We ran CCSD(T)//ωB97X-D3(BJ) on the gas-phase dissociation RuH2Cl → RuH2 + Cl (remark: not checked against measurements; a species has a lower, rearranged form) and found that its D_0 is 3.40 eV.

We ran CCSD(T)//ωB97X-D3(BJ) on the gas-phase dissociation MoH → Mo + H (remark: not checked against measurements) and found that its D_0 is 2.32 eV.

When O atom loss from gaseous SiOI to form SiI is calculated with CCSD(T)//ωB97X-D3(BJ) (remark: not checked against measurements), the D_0 is 5.60 eV.

We ran ωB97M-V//ωB97X-D3(BJ) on the gas-phase dissociation SiBr(OMe) → SiBr + OCH3 (remark: not checked against measurements) and found that its D_0 is 4.78 eV.

When the gas-phase dissociation Mo(tBu)Cl5 → Mo(tBu)Cl4 + Cl is calculated with B2GP-PLYP-D3(BJ)//ωB97X-D3(BJ) (remark: not checked against measurements; the neutral has a lower form), the D_0 is 1.64 eV.

We ran ωB97M-V//ωB97X-D3(BJ) on Br atom loss from gaseous GeBr3 to form GeBr2 (remark: not checked against measurements) and found that its D_0 is 1.38 eV.

When the gas-phase dissociation InF(NH2) → InF + NH2 is calculated with PBE0-D3(BJ)//ωB97X-D3(BJ) (remark: not checked against measurements), the D_0 is 0.83 eV.

When the gas-phase dissociation Rh(CO)(PMe3) → Rh(PMe3) + CO is calculated with ωB97M-V//ωB97X-D3(BJ) (remark: not checked against measurements), the D_0 is 1.63 eV.

We ran r²SCAN-D4//ωB97X-D3(BJ) on the gas-phase dissociation SiMe3(SMe) → SiMe3 + SMe (remark: not checked against measurements) and found that its D_0 is 3.65 eV.

We ran B2GP-PLYP-D3(BJ)//ωB97X-D3(BJ) on the gas-phase dissociation SbMe2(iPr) → SbMe(iPr) + CH3 (remark: not checked against measurements) and found that its D_0 is 2.47 eV.

We ran r²SCAN-D4//ωB97X-D3(BJ) on H atom loss from gaseous TiH2Cl to form TiHCl (remark: not checked against measurements) and found that its D_0 is 2.54 eV.

We ran B2GP-PLYP-D3(BJ)//ωB97X-D3(BJ) on the gas-phase dissociation Mo(EtCp)2H → Mo(EtCp)H + EtCp (remark: not checked against measurements; a ground state's spin is unsure) and found that its D_0 is 5.29 eV.

We ran PBE0-D3(BJ)//ωB97X-D3(BJ) on the gas-phase dissociation SiMe2(NH2) → SiMe2 + NH2 (remark: not checked against measurements) and found that its D_0 is 3.54 eV.

We ran PBE0-D3(BJ)//ωB97X-D3(BJ) on the gas-phase dissociation YCl3(NHMe2) → YCl3 + HNMe2 (remark: not checked against measurements) and found that its D_0 is 1.68 eV.

When the gas-phase dissociation BH(NMe2)2 → BH(NMe2) + NMe2 is calculated with CCSD(T)//ωB97X-D3(BJ) (remark: not checked against measurements), the D_0 is 4.82 eV.

We ran B2GP-PLYP-D3(BJ)//ωB97X-D3(BJ) on the gas-phase dissociation Sc(MeCp)2 → Sc(MeCp) + MeCp (remark: not checked against measurements) and found that its D_0 is 4.60 eV.